Simulation summary

Formula & Symmetry & Theory & L* & CIELAB a* & Colour coordinate b* & Metric chroma C*$_{ab}$ \\
\hline
cubic SnCaLi$_{2}$ & Fm$\bar{3}$m & r2SCAN meta-GGA & 72 & -1 & -3 & 3 \\
tetragonal IrCaGeSi$_{2}$ & I4mm & r2SCAN meta-GGA & 78 & 2 & 3 & 4 \\